First-principles data

CuMg2(AsO4)2 (P-1) by r²SCAN -> formation energy from the elements -1.86 eV/atom
Sc2IrCu (P4/mmm) by r²SCAN -> D(EF) with spin-orbit interaction 0.55 per eV per atom, E_coh (SOC) 5.29 eV/atom
FrAu (Pm-3m) by r²SCAN -> formation energy from the elements -0.30 eV/atom
Sc3ZrTi (Amm2) by r²SCAN (remark: metallic, and in good metals electrons carry most of the heat) -> K/μ 1.78, longitudinal sound velocity vL 5.44 km s⁻¹, transverse wave speed cT 3.08 km s⁻¹, vm 3.43 km s⁻¹, θD 359 K, κ_min 0.80 W m⁻¹ K⁻¹